Calculated properties

formula	symmetry	case	functional	result
hexagonal Mo-Ru compound MoRu<sub>3</sub>	P-6m2	-	DFT-r2SCAN	formation energy from the elements 0.06 eV atom⁻¹
GaZr4Sn3Te4	P-42m	(001) surface, slab: large	DFT-r2SCAN	r²SCAN adsorption energy of F -0.89 eV
tetragonal ZnAl<sub>2</sub>GeN<sub>4</sub>	P-42m	-	DFT-r2SCAN	shear modulus 118 GPa; E 297 GPa
rhombohedral Bi<sub>3</sub>SbTe<sub>6</sub>	R-3m	-	r²SCAN+D4	Te vacancy formation energy E<sub>vac</sub> at the surface 1.67 eV
TaRuTe4	C2/m	(100) surface, slab: large	RPBE	E<sub>ads</sub>(H) from RPBE 0.55 eV; *CO adsorption energy ΔE from RPBE -0.01 eV; RPBE adsorption energy of H relative to that of CO 0.56 eV
cubic bismuth indium gallium oxide (Bi<sub>3</sub>In<sub>2</sub>Ga<sub>3</sub>O<sub>12</sub>)	Ia-3d	-	DFT-r2SCAN	D<sub>calc</sub> 7.90 g/cc; formation energy with respect to competing phases 9 meV atom⁻¹; cohesive energy of the solid 4.44 eV atom⁻¹
rhombohedral gadolinium iridium telluride (Gd<sub>4</sub>IrTe<sub>3</sub>)	R-3m	-	r²SCAN+rVV10	maximum local magnetic moment 7.13 μ_B; μ<sub>0M</sub> 0.00 T; absolute spin polarisation at the Fermi level 0.00 %; FM stabilisation energy against the most favourable competing order -20 meV per magnetic atom
orthorhombic sodium tantalum niobium telluride (Na<sub>2</sub>TaNbTe<sub>4</sub>)	Pmmn	-	DFT-HSE06	calculated E<sub>g</sub>^dir 0.89 eV; calculated band gap with SOC 0.70 eV
orthorhombic Na<sub>2</sub>GeO<sub>3</sub>	Cmc2<sub>1</sub>	-	DFT-r2SCAN	formation energy from the elements -1.95 eV atom⁻¹
hexagonal zinc beryllium telluride (Zn<sub>3</sub>BeTe<sub>4</sub>)	P6<sub>3</sub>mc	(21-30) face	r²SCAN+rVV10	surface energy 0.42 J m-2
Ac2SbTe	P4/mmm	-	r²SCAN+rVV10	formation energy from the elements -1.68 eV atom⁻¹
Hf2OsSi2	P4/mbm	(111) surface	DFT-r2SCAN	WF 4.37 eV
orthorhombic tantalum vanadium oxide (TaVO<sub>5</sub>)	Pnma	(100) face, on: anion	r²SCAN+U+rVV10	adsorption energy of atomic hydrogen on a surface anion -0.29 eV
tetragonal LiZn<sub>2</sub>PCl<sub>2</sub>	I-4m2	-	DFT-HSE06	formation energy from the elements -1.08 eV atom⁻¹
rhombohedral (SF<sub>6</sub>)(F<sub>2</sub>)	R-3	(0001) face	r²SCAN+rVV10	surface energy 0.08 J m-2
hexagonal La-Mg-Ni-Al compound La<sub>3</sub>Mg<sub>3</sub>Ni<sub>2</sub>Al	P-62m	-	DFT-PBEsol	formation energy from the elements -0.21 eV atom⁻¹